DFT results

Compound	Space group	Case	Method	Remark	Result
Y4AgBiS8	R3m	electrons	HSE06 + SOC	-	Seebeck coefficient at 900 K (doping 1e+18 per cm³) -688 μV/K; Seebeck coefficient at 900 K (doping 1e+19 per cm³) -490 μV/K; Seebeck coefficient at 900 K (doping 1e+20 per cm³) -296 μV/K; Seebeck coefficient at 900 K (doping 1e+21 per cm³) -124 μV/K
Cu3AsSe2S2	Fmm2	holes	r2SCAN + SOC	The undoped crystal's own electrons and holes change the coefficient by 10 μV/K or more up to 10²¹ per cm³ at 300 K, up to 10²¹ at 600 K and up to 10²¹ at 900 K, and the second set's often at heavier doping and lower temperature too. Those values hang on the overlap, and on giving electrons and holes the same relaxation time. r2SCAN can close a real gap	Seebeck coefficient at 900 K (doping 1e+18 per cm³) 50 μV/K; Seebeck coefficient at 900 K (doping 1e+19 per cm³) 51 μV/K; Seebeck coefficient at 900 K (doping 1e+20 per cm³) 55 μV/K; Seebeck coefficient at 900 K (doping 1e+21 per cm³) 79 μV/K
Cs2PtH4	P42/mnm	mobile electrons	HSE06 + SOC	-	Seebeck coefficient at 900 K (doping 1e+18 per cm³) -806 μV/K; Seebeck coefficient at 900 K (doping 1e+19 per cm³) -607 μV/K; Seebeck coefficient at 900 K (doping 1e+20 per cm³) -409 μV/K; Seebeck coefficient at 900 K (doping 1e+21 per cm³) -211 μV/K
Ba3MgPtO6	R-3c	holes	HSE06 + SOC	The holes are so heavy that they may hop rather than move in bands, which the calculation assumes	Seebeck coefficient at 900 K (doping 1e+18 per cm³) 797 μV/K; Seebeck coefficient at 900 K (doping 1e+19 per cm³) 598 μV/K; Seebeck coefficient at 900 K (doping 1e+20 per cm³) 400 μV/K; Seebeck coefficient at 900 K (doping 1e+21 per cm³) 199 μV/K
KHgSb	P63/mmc	hole-type charge carriers	r2SCAN + SOC	The undoped crystal's own electrons and holes change the coefficient by 10 μV/K or more up to 10¹⁹ per cm³ at 300 K, up to 10²⁰ at 600 K and up to 10²⁰ at 900 K, and the second set's often at heavier doping and lower temperature too. Those values, of which some even have their sign reversed, hang on the gap, and on giving electrons and holes the same relaxation time. r2SCAN usually makes a gap too narrow. HSE06 gives these bands a gap of 0.29 eV	Seebeck coefficient at 900 K (doping 1e+18 per cm³) -99 μV/K; Seebeck coefficient at 900 K (doping 1e+19 per cm³) -65 μV/K; Seebeck coefficient at 900 K (doping 1e+20 per cm³) 166 μV/K; Seebeck coefficient at 900 K (doping 1e+21 per cm³) 99 μV/K
Ca3ZnON2	P4/mmm	hole-type charge carriers	HSE06 + SOC	-	Seebeck coefficient at 900 K (doping 1e+18 per cm³) 695 μV/K; Seebeck coefficient at 900 K (doping 1e+19 per cm³) 498 μV/K; Seebeck coefficient at 900 K (doping 1e+20 per cm³) 301 μV/K; Seebeck coefficient at 900 K (doping 1e+21 per cm³) 115 μV/K
CsIO3	R3m	hole-type charge carriers	HSE06 + SOC	-	Seebeck coefficient at 900 K (doping 1e+18 per cm³) 654 μV/K; Seebeck coefficient at 900 K (doping 1e+19 per cm³) 457 μV/K; Seebeck coefficient at 900 K (doping 1e+20 per cm³) 264 μV/K; Seebeck coefficient at 900 K (doping 1e+21 per cm³) 111 μV/K
Ag4CdSi2S7	Cc	hole-type charge carriers	r2SCAN + SOC	-	Seebeck coefficient at 900 K (doping 1e+18 per cm³) 679 μV/K; Seebeck coefficient at 900 K (doping 1e+19 per cm³) 480 μV/K; Seebeck coefficient at 900 K (doping 1e+20 per cm³) 282 μV/K; Seebeck coefficient at 900 K (doping 1e+21 per cm³) 93 μV/K
CaGaSn	P63/mmc	hole-type charge carriers	HSE06 + SOC	-	Seebeck coefficient at 900 K (doping 1e+18 per cm³) -34 μV/K; Seebeck coefficient at 900 K (doping 1e+19 per cm³) -33 μV/K; Seebeck coefficient at 900 K (doping 1e+20 per cm³) -29 μV/K; Seebeck coefficient at 900 K (doping 1e+21 per cm³) 19 μV/K
Ba2TeSe3	Immm	holes	HSE06 + SOC	-	Seebeck coefficient at 900 K (doping 1e+18 per cm³) -8 μV/K; Seebeck coefficient at 900 K (doping 1e+19 per cm³) -8 μV/K; Seebeck coefficient at 900 K (doping 1e+20 per cm³) -10 μV/K; Seebeck coefficient at 900 K (doping 1e+21 per cm³) -42 μV/K
Na5Zr2F13	C2/m	electrons	HSE06 + SOC	The electrons are so heavy that they may hop rather than move in bands, which the calculation assumes	Seebeck coefficient at 900 K (doping 1e+18 per cm³) -802 μV/K; Seebeck coefficient at 900 K (doping 1e+19 per cm³) -604 μV/K; Seebeck coefficient at 900 K (doping 1e+20 per cm³) -406 μV/K; Seebeck coefficient at 900 K (doping 1e+21 per cm³) -206 μV/K
CuPt-ordered Ga2AsP	R3m	electrons	HSE06 + SOC	-	Seebeck coefficient at 900 K (doping 1e+18 per cm³) -667 μV/K; Seebeck coefficient at 900 K (doping 1e+19 per cm³) -471 μV/K; Seebeck coefficient at 900 K (doping 1e+20 per cm³) -287 μV/K; Seebeck coefficient at 900 K (doping 1e+21 per cm³) -133 μV/K
LiSrN	P42/mmc	mobile electrons	HSE06 + SOC	-	Seebeck coefficient at 900 K (doping 1e+18 per cm³) -471 μV/K; Seebeck coefficient at 900 K (doping 1e+19 per cm³) -278 μV/K; Seebeck coefficient at 900 K (doping 1e+20 per cm³) -112 μV/K
SrTaF7	P21/m	mobile electrons	HSE06 + SOC	The electrons are so heavy that they may hop rather than move in bands, which the calculation assumes	Seebeck coefficient at 900 K (doping 1e+18 per cm³) -859 μV/K; Seebeck coefficient at 900 K (doping 1e+19 per cm³) -661 μV/K; Seebeck coefficient at 900 K (doping 1e+20 per cm³) -462 μV/K; Seebeck coefficient at 900 K (doping 1e+21 per cm³) -262 μV/K
NH4Be2(BO3)F2	R3	hole-type charge carriers	r2SCAN + SOC	-	Seebeck coefficient at 900 K (doping 1e+18 per cm³) 851 μV/K; Seebeck coefficient at 900 K (doping 1e+19 per cm³) 652 μV/K; Seebeck coefficient at 900 K (doping 1e+20 per cm³) 454 μV/K; Seebeck coefficient at 900 K (doping 1e+21 per cm³) 258 μV/K
BiCuOS	P4/nmm	hole-type charge carriers	r2SCAN + SOC	The undoped crystal's own electrons and holes change the coefficient by 10 μV/K or more up to 10¹⁹ per cm³ at 600 K and up to 10²⁰ at 900 K, and the second set's often at heavier doping and lower temperature too. Those values, of which some even have their sign reversed, hang on the gap, and on giving electrons and holes the same relaxation time. r2SCAN usually makes a gap too narrow. HSE06 gives these bands a gap of 0.97 eV	Seebeck coefficient at 900 K (doping 1e+18 per cm³) -144 μV/K; Seebeck coefficient at 900 K (doping 1e+19 per cm³) -89 μV/K; Seebeck coefficient at 900 K (doping 1e+20 per cm³) 295 μV/K; Seebeck coefficient at 900 K (doping 1e+21 per cm³) 211 μV/K
Tl3VSe4	I-43m	hole-type charge carriers	HSE06 + SOC	-	Seebeck coefficient at 900 K (doping 1e+18 per cm³) 815 μV/K; Seebeck coefficient at 900 K (doping 1e+19 per cm³) 617 μV/K; Seebeck coefficient at 900 K (doping 1e+20 per cm³) 418 μV/K; Seebeck coefficient at 900 K (doping 1e+21 per cm³) 221 μV/K
Ba6SnNb4O18	R-3m	hole-type charge carriers	HSE06 + SOC	-	Seebeck coefficient at 900 K (doping 1e+18 per cm³) 829 μV/K; Seebeck coefficient at 900 K (doping 1e+19 per cm³) 630 μV/K; Seebeck coefficient at 900 K (doping 1e+20 per cm³) 432 μV/K; Seebeck coefficient at 900 K (doping 1e+21 per cm³) 234 μV/K
YBr3	R-3	hole-type charge carriers	r2SCAN + SOC	-	Seebeck coefficient at 900 K (doping 1e+18 per cm³) 728 μV/K; Seebeck coefficient at 900 K (doping 1e+19 per cm³) 530 μV/K; Seebeck coefficient at 900 K (doping 1e+20 per cm³) 334 μV/K; Seebeck coefficient at 900 K (doping 1e+21 per cm³) 154 μV/K
Sr2Al2SiO7	P21	mobile electrons	r2SCAN + SOC	-	Seebeck coefficient at 900 K (doping 1e+18 per cm³) -533 μV/K; Seebeck coefficient at 900 K (doping 1e+19 per cm³) -336 μV/K; Seebeck coefficient at 900 K (doping 1e+20 per cm³) -155 μV/K
NaBr·2H2O	P21/c	mobile electrons	HSE06 + SOC	-	Seebeck coefficient at 900 K (doping 1e+18 per cm³) -528 μV/K; Seebeck coefficient at 900 K (doping 1e+19 per cm³) -331 μV/K; Seebeck coefficient at 900 K (doping 1e+20 per cm³) -152 μV/K
In2AlAs3	I-4m2	mobile electrons	HSE06 + SOC	-	Seebeck coefficient at 900 K (doping 1e+18 per cm³) -310 μV/K; Seebeck coefficient at 900 K (doping 1e+19 per cm³) -141 μV/K
InSe	I4/mmm	mobile electrons	r2SCAN + SOC	The undoped crystal's own electrons and holes change the coefficient by 10 μV/K or more up to 10²⁰ per cm³ at 300 K, up to 10²⁰ at 600 K and up to 10²⁰ at 900 K, and the second set's often at heavier doping and lower temperature too. Those values hang on the overlap, and on giving electrons and holes the same relaxation time. r2SCAN can close a real gap. HSE06 gives these bands a gap of 0.13 eV	Seebeck coefficient at 900 K (doping 1e+18 per cm³) -27 μV/K; Seebeck coefficient at 900 K (doping 1e+19 per cm³) -32 μV/K; Seebeck coefficient at 900 K (doping 1e+20 per cm³) -72 μV/K; Seebeck coefficient at 900 K (doping 1e+21 per cm³) -61 μV/K
Zn2Sn2As3N	C2	holes	r2SCAN + SOC	The undoped crystal's own electrons and holes change the coefficient by 10 μV/K or more up to 10¹⁹ per cm³ at 300 K, up to 10²⁰ at 600 K and up to 10²⁰ at 900 K, and the second set's often at heavier doping and lower temperature too. Those values, of which some even have their sign reversed, hang on the gap, and on giving electrons and holes the same relaxation time. r2SCAN usually makes a gap too narrow. HSE06 gives these bands a gap of 0.27 eV	Seebeck coefficient at 900 K (doping 1e+18 per cm³) -44 μV/K; Seebeck coefficient at 900 K (doping 1e+19 per cm³) 3 μV/K; Seebeck coefficient at 900 K (doping 1e+20 per cm³) 208 μV/K; Seebeck coefficient at 900 K (doping 1e+21 per cm³) 135 μV/K
BaSrO2	R-3m	hole-type charge carriers	HSE06 + SOC	-	Seebeck coefficient at 900 K (doping 1e+18 per cm³) 929 μV/K; Seebeck coefficient at 900 K (doping 1e+19 per cm³) 731 μV/K; Seebeck coefficient at 900 K (doping 1e+20 per cm³) 533 μV/K; Seebeck coefficient at 900 K (doping 1e+21 per cm³) 337 μV/K
LaAgZnAs2	P3m1	mobile electrons	r2SCAN + SOC	The undoped crystal's own electrons and holes change the coefficient by 10 μV/K or more up to 10¹⁸ per cm³ at 600 K and up to 10¹⁹ at 900 K, and the second set's often at heavier doping and lower temperature too. Those values hang on the gap, and on giving electrons and holes the same relaxation time. r2SCAN usually makes a gap too narrow. HSE06 gives these bands a gap of 0.71 eV	Seebeck coefficient at 900 K (doping 1e+18 per cm³) -45 μV/K; Seebeck coefficient at 900 K (doping 1e+19 per cm³) -404 μV/K; Seebeck coefficient at 900 K (doping 1e+20 per cm³) -321 μV/K; Seebeck coefficient at 900 K (doping 1e+21 per cm³) -160 μV/K
Ga2Se5	C2/m	hole-type charge carriers	r2SCAN + SOC	-	Seebeck coefficient at 900 K (doping 1e+18 per cm³) 710 μV/K; Seebeck coefficient at 900 K (doping 1e+19 per cm³) 514 μV/K; Seebeck coefficient at 900 K (doping 1e+20 per cm³) 318 μV/K; Seebeck coefficient at 900 K (doping 1e+21 per cm³) 140 μV/K
gray As	R-3m	holes	HSE06 + SOC	-	Seebeck coefficient at 900 K (doping 1e+18 per cm³) 14 μV/K; Seebeck coefficient at 900 K (doping 1e+19 per cm³) 14 μV/K; Seebeck coefficient at 900 K (doping 1e+20 per cm³) 17 μV/K; Seebeck coefficient at 900 K (doping 1e+21 per cm³) 27 μV/K
SrBr2	Pnma	mobile electrons	HSE06 + SOC	-	Seebeck coefficient at 900 K (doping 1e+18 per cm³) -502 μV/K; Seebeck coefficient at 900 K (doping 1e+19 per cm³) -306 μV/K; Seebeck coefficient at 900 K (doping 1e+20 per cm³) -133 μV/K
SrYScTe4	P2/m	mobile electrons	r2SCAN + SOC	The undoped crystal's own electrons and holes change the coefficient by 10 μV/K or more up to 10¹⁸ per cm³ at 600 K and up to 10¹⁹ at 900 K, and the second set's often at heavier doping and lower temperature too. Those values hang on the gap, and on giving electrons and holes the same relaxation time. r2SCAN usually makes a gap too narrow. HSE06 gives these bands a gap of 0.73 eV	Seebeck coefficient at 900 K (doping 1e+18 per cm³) -22 μV/K; Seebeck coefficient at 900 K (doping 1e+19 per cm³) -241 μV/K; Seebeck coefficient at 900 K (doping 1e+20 per cm³) -249 μV/K; Seebeck coefficient at 900 K (doping 1e+21 per cm³) -102 μV/K
InGeS3	C2/m	mobile electrons	HSE06 + SOC	-	Seebeck coefficient at 900 K (doping 1e+18 per cm³) -606 μV/K; Seebeck coefficient at 900 K (doping 1e+19 per cm³) -409 μV/K; Seebeck coefficient at 900 K (doping 1e+20 per cm³) -220 μV/K; Seebeck coefficient at 900 K (doping 1e+21 per cm³) -68 μV/K
Sr4As2O	I4/mmm	electrons	HSE06 + SOC	-	Seebeck coefficient at 900 K (doping 1e+18 per cm³) -502 μV/K; Seebeck coefficient at 900 K (doping 1e+19 per cm³) -307 μV/K; Seebeck coefficient at 900 K (doping 1e+20 per cm³) -137 μV/K